Computed values

Calculations on an O atom (in C3CoNO4; bonded to C; O-C 1.13 Å) of reacted Co(CO)3(NO) (split into C2CoNO3 (on Ir) and CO (on Ir and O)) on (2×2)-O_fcc/Ir(111) at θ_O = 0.25 (adsorbate coverage of 0.98 per nm²) with r²SCAN+rVV10 (remark: other products may be lower) yield a z − z(top heavy atom of the adsorbate-free surface) of 4.1 Å. Calculations on an O atom (bonded to C and Hf; O-C 1.41 Å, O-Hf 1.99 Å; one of 2 alike) of intact adsorbed Hf(OiPr)4 on amorphous Al2O3 with 7.2 OH per nm² (coverage 0.45 per nm²) with r²SCAN+rVV10 (remark: one small patch, and a learned potential made the glass; the surface is metastable, as it has a lower form) yield a z − z(top heavy atom of the adsorbate-free surface) of 1.3 Å. With r²SCAN+rVV10, we obtain for a Zr atom (in C9H17N2Zr; bonded to 2 N and 5 C, and to 2 O of the surface) of the adsorbed product of the step O-H* + ZrCp(NMe2)3 → O-Zr(C5H5)(NMe2)2* + HNMe2 on hydroxylated (0001) surface of wurtzite ZnO with 5.6 bridging OH groups per nm² (adsorbate coverage of 0.92 per nm²) (remark: the slab has an unscreened polarization field; the product may have lower forms) a z − z(top heavy atom of the adsorbate-free surface) of 1.6 Å. Calculations on an F atom (bonded to Ga of the surface; F-surface Ga 1.78 Å) of reacted SF6 (split into F3S (on N), F (on N) and 2 × F (on Ga)) on bare GaN(10-10) surface (adsorbate coverage of 1.01 per nm²) with r²SCAN+rVV10 (remark: other products may be lower) yield a z − z(top heavy atom of the adsorbate-free surface) of 1.8 Å. Calculations on an N atom (in C9H24N3Zr; bonded to 2 C and Zr; N-C 1.45 to 1.46 Å, N-Zr 2.07 Å) of the adsorbed product of the step O-H* + Zr(NEtMe)4 → O-Zr(NEtMe)3* + HNEtMe on amorphous Ta2O5 with 4.7 OH per nm² (coverage 0.79 per nm²) with r²SCAN+rVV10 (remark: one small patch, and a learned potential made the glass; the surface is metastable, as it has a lower form; the product may have lower forms) yield a z − z(top heavy atom of the adsorbate-free surface) of 1.7 Å. Calculations on an N atom (bonded to 2 C and Hf; N-C 1.45 Å, N-Hf 2.07 Å; one of 2 alike) of intact adsorbed Hf(NMe2)4 on hydroxylated monoclinic HfO2(-111) slab carrying 2.3 terminal OH groups, 2.3 bridging OH groups and 2.3 H2O molecules per square nanometer of surface (adsorbate coverage of 0.76 per nm²) with r²SCAN+rVV10 (remark: at best metastable, as a reacted form is lower; a bond of the surface opens) yield a z − z(top heavy atom of the adsorbate-free surface) of 3.3 Å. With r²SCAN+rVV10, we obtain for a Cl atom (in Cl4Si2; bonded to Si, and to Si of the surface; Cl-Si 2.41 Å, Cl-surface Si 2.15 Å; one of 2 alike) of reacted Si2Cl6 (split into Cl4Si2 (on N and Si) and 2 × Cl (on Si)) on bare β-Si3N4 (0001) surface (adsorbate coverage of 0.67 per nm²) (remark: the surface is metastable, as it has a lower form; other products may be lower) a z − z(top heavy atom of the adsorbate-free surface) of 1.5 Å. Calculations on an O atom (bonded to C and Si, and to Ti of the surface; O-C 1.42 Å, O-Si 1.71 Å, O-surface Ti 2.27 Å) of intact adsorbed Si(nPr)(OMe)3 on bare TiN(100) surface (adsorbate coverage of 0.56 per nm²) with r²SCAN+rVV10 yield a z − z(top heavy atom of the adsorbate-free surface) of 2.2 Å. Calculations on a Cl atom (bonded to Si; Cl-Si 2.11 Å; one of 4 alike) of intact adsorbed Si2Cl6 on pristine Si0.5Ge0.5(100) with buckled dimers in a p(2×2) arrangement (adsorbate coverage of 0.82 per nm²) with r²SCAN+rVV10 (remark: one random arrangement of the alloy; at best metastable, as a reacted form is lower) yield a z − z(top heavy atom of the adsorbate-free surface) of 1.6 Å. With r²SCAN+rVV10, we obtain for an F atom (bonded to W; F-W 1.87 Å) of intact adsorbed WF6 on bare Al(111) (coverage 0.91 per nm²) (remark: partly dissociated, with a bond stretched by over 18%; at best metastable, as a reacted form is lower) a z − z(top heavy atom of the adsorbate-free surface) of 4.0 Å. With r²SCAN+rVV10, we obtain for an O atom (bonded to C, and to Al of the surface; O-C 1.21 Å, O-surface Al 1.87 Å; one of 2 alike) of intact adsorbed W(CO)6 on bare AlN(10-10) surface (adsorbate coverage of 1.08 per nm²) (remark: at best metastable, as a reacted form is lower; a bond of the surface opens) a z − z(top heavy atom of the adsorbate-free surface) of 1.9 Å. Calculations on an N atom (in C12H29N3Ta; bonded to 2 C and Ta; N-C 1.46 to 1.47 Å, N-Ta 2.02 Å) of the adsorbed product of the step O-H* + Ta(NtBu)(NEt2)3 → O-Ta(NtBu)(NEt2)2* + HNEt2 on monoclinic ZrO2(-111) hydroxylated to 4.5 bridged OH groups/nm² (adsorbate coverage of 0.75 per nm²) with r²SCAN+rVV10 (remark: the product may have lower forms) yield a z − z(top heavy atom of the adsorbate-free surface) of 2.9 Å.